Computed values

Formula & Symmetry & Functional & Result \\
\hline
ScNi2Cu3 & P6/mmm & r²SCAN & interband ε$_2$ at 3 eV 14; interband ε$_2$ at 5 eV 5.3 \\
Ce2SbON & I-4m2 & r²SCAN shifted to the HSE06 gap & computed onset–gap separation (E$_{onset}$ − E$_{gap}$) 0.04 eV; photon energy hν at the 10 per micron onset of direct absorption 0.50 eV; direct contribution to the absorption coefficient at 589 nm 61 per μm; limiting efficiency of a 0.5-micrometre-thick solar cell based on the direct absorption spectrum 4.9 % \\
Cs$_2$NaRhBr$_6$ & #164 & r²SCAN+rVV10 & mean Bader charge on cesium atoms 0.86 e; mean Bader charge on sodium atoms 0.86 e; mean Bader charge on rhodium atoms 0.72 e; mean Bader charge on bromine atoms -0.55 e \\
NaPdSnO$_4$ & #74 & r²SCAN & E$_f$ -1.35 eV per atom \\
Li$_2$BaS$_2$ & #139 & r²SCAN & density of states effective mass for electrons 1.2 m₀; N$_C$ (300 K) 3.5e+19 cm⁻³; energy separation between the two lowest conduction bands 0.57 eV; m$_h$* 1.0 m₀; density of states effective mass of holes 1.3 m₀; valence-band effective DOS at 300 K 3.6e+19 cm⁻³ \\
FrK$_2$Ag$_3$Sb$_2$ & #166 & r²SCAN+rVV10 & mean Bader charge on francium atoms 0.70 e; mean Bader charge on potassium atoms 0.77 e; mean Bader charge on silver atoms -0.23 e; mean Bader charge on antimony atoms -0.78 e \\
Hg2(HF2)F4 & C2/m & r²SCAN & number of electrons in occupied 5d states per Hg atom 9.7; centre of gravity of the occupied Hg 5d states with respect to the Fermi energy -4.68 eV; number of electrons in occupied 1s states per H atom 0.3; centre of gravity of the occupied H 1s states with respect to the Fermi energy -6.42 eV; number of electrons in occupied 2p states per F atom 5.6; centre of gravity of the occupied F 2p states with respect to the Fermi energy -2.79 eV \\
Sr$_4$ZnAl & #123 & r²SCAN & mean Bader charge on strontium atoms 1.01 e; mean Bader charge on zinc atoms -2.07 e; mean Bader charge on aluminum atoms -1.96 e \\
Cu₂RuCl₆ & R3̄, #148 & HSE06 & computed min. direct gap 0.76 eV \\
RaTe$_2$O$_6$ & #63 & r²SCAN & E$_f$ -1.67 eV per atom \\
orthorhombic barium silicide & - & r²SCAN shifted to the HSE06 gap & static index of refraction (electronic only) 3.39; electronic contribution to the dielectric constant 11.5; refractive index at 589 nm 4.21; birefringence in the long-wavelength limit 0.042; 589 nm birefringence 0.736; photon energy hν at the 1 per micron onset of direct absorption 1.43 eV \\
Nb$_3$Ir$_4$Ga & #123 & r²SCAN & reflectance (λ = 450 nm) 56 %; reflectance (λ = 550 nm) 57 %; reflectance (λ = 633 nm) 52 %; reflectance (λ = 650 nm) 51 % \\